First-principles data

With HSE06 (relaxed in HSE06) + transition-state theory with r2SCAN prefactors, we obtain for O vacancy in a-InGaZnO4 (simulation cell of 168 atoms, sample ID 1) (remark: a learned potential made the glass; not checked against measurements; the highest saddle's energy is only estimated) an activation energy of the defect's diffusivity (charge +2, 100 to 400 °C) of 1.60 eV and a log10 of the diffusivity's Arrhenius prefactor in cm²/s (charge +2, 100 to 400 °C) of -1.3.

Calculations on oxygen vacancy in amorphous Ga–Zn–O (Ga:Zn = 2:1) (simulation cell of 168 atoms, sample ID 7) with HISS + transition-state theory with r2SCAN prefactors (remark: a learned potential made the glass; not checked against measurements; the highest saddle's energy is only estimated; corrected for the glass's own relaxation) yield an activation energy of the defect's diffusivity (charge +2, 100 to 400 °C) of 2.14 eV and a log10 of the diffusivity's Arrhenius prefactor in cm²/s (charge +2, 100 to 400 °C) of -1.4.

Calculations on interstitial H in amorphous Ga-Zn oxide (Ga:Zn = 5:1) (174-atom sample no. 3) with HISS + transition-state theory with r2SCAN prefactors (remark: a learned potential made the glass; the activation energy is too high, to judge by measurements) yield an activation energy of the defect's diffusivity (charge +1, 100 to 400 °C) of 1.43 eV and a log10 of the diffusivity's Arrhenius prefactor in cm²/s (charge +1, 100 to 400 °C) of -1.4.

With r2SCAN + transition-state theory, we obtain for H interstitial in amorphous In-Zn-O (In:Zn = 5:1) (simulation cell of 174 atoms, sample ID 6) (remark: a learned potential made the glass; the activation energy is too high, to judge by measurements) an activation energy of the defect's diffusivity (charge +1, 100 to 400 °C) of 1.30 eV and a log10 of the diffusivity's Arrhenius prefactor in cm²/s (charge +1, 100 to 400 °C) of -1.0.

With r2SCAN + transition-state theory, we obtain for interstitial H in amorphous In-Ga oxide (In:Ga = 1:2) (180-atom sample no. 8) (remark: a learned potential made the glass; the activation energy is too high, to judge by measurements) an activation energy of the defect's diffusivity (charge +1, 100 to 400 °C) of 1.60 eV and a log10 of the diffusivity's Arrhenius prefactor in cm²/s (charge +1, 100 to 400 °C) of -1.0.

Calculations on O vacancy in amorphous In–Ga–Zn–O with a cation ratio In:Ga:Zn of 4:2:3 (simulation cell of 168 atoms, sample ID 4) with HSE06 (relaxed in HSE06) + transition-state theory with r2SCAN prefactors (remark: a learned potential made the glass; not checked against measurements) yield an activation energy of the defect's diffusivity (charge +2, 100 to 400 °C) of 1.22 eV and a log10 of the diffusivity's Arrhenius prefactor in cm²/s (charge +2, 100 to 400 °C) of -2.2.

With HISS + transition-state theory with r2SCAN prefactors, we obtain for O vacancy in amorphous In–Ga–Zn–O with a cation ratio In:Ga:Zn of 1:3:6 (simulation cell of 154 atoms, sample ID 3) (remark: a learned potential made the glass; not checked against measurements; the highest saddle's energy is only estimated) an activation energy of the defect's diffusivity (charge +2, 100 to 400 °C) of 1.60 eV and a log10 of the diffusivity's Arrhenius prefactor in cm²/s (charge +2, 100 to 400 °C) of -1.5.

Calculations on oxygen vacancy in amorphous Ga–Zn–O (Ga:Zn = 1:5) (simulation cell of 150 atoms, sample ID 2) with HISS + transition-state theory with r2SCAN prefactors (remark: a learned potential made the glass; not checked against measurements) yield an activation energy of the defect's diffusivity (charge +2, 100 to 400 °C) of 1.85 eV and a log10 of the diffusivity's Arrhenius prefactor in cm²/s (charge +2, 100 to 400 °C) of -1.0.

Calculations on interstitial H in amorphous In-Ga-Zn oxide (In:Ga:Zn = 2:3:1) (174-atom sample no. 1) with r2SCAN + transition-state theory (remark: a learned potential made the glass; the activation energy is too high, to judge by measurements) yield an activation energy of the defect's diffusivity (charge +1, 100 to 400 °C) of 1.26 eV and a log10 of the diffusivity's Arrhenius prefactor in cm²/s (charge +1, 100 to 400 °C) of -0.8.

Calculations on O vacancy in amorphous In–Ga–Zn–O with a cation ratio In:Ga:Zn of 2:1:2 (simulation cell of 161 atoms, sample ID 3) with HSE06 + transition-state theory with r2SCAN prefactors (remark: a learned potential made the glass; not checked against measurements) yield an activation energy of the defect's diffusivity (charge +2, 100 to 400 °C) of 1.34 eV and a log10 of the diffusivity's Arrhenius prefactor in cm²/s (charge +2, 100 to 400 °C) of -1.9.

With DD-PBE0 + transition-state theory with r2SCAN prefactors, we obtain for H at an interstitial site in amorphous In-Ga-Zn oxide (In:Ga:Zn = 4:1:1 at. ratio) (simulation cell of 174 atoms, sample ID 4) (remark: a learned potential made the glass; the activation energy is too high, to judge by measurements) an activation energy of the defect's diffusivity (charge +1, 100 to 400 °C) of 1.40 eV and a log10 of the diffusivity's Arrhenius prefactor in cm²/s (charge +1, 100 to 400 °C) of -0.8.

Calculations on H interstitial in amorphous Ga-Zn-O (Ga:Zn = 1:2) (simulation cell of 156 atoms, sample ID 5) with HISS + transition-state theory with r2SCAN prefactors (remark: a learned potential made the glass; the activation energy is too high, to judge by measurements) yield an activation energy of the defect's diffusivity (charge +1, 100 to 400 °C) of 1.44 eV and a log10 of the diffusivity's Arrhenius prefactor in cm²/s (charge +1, 100 to 400 °C) of -1.8.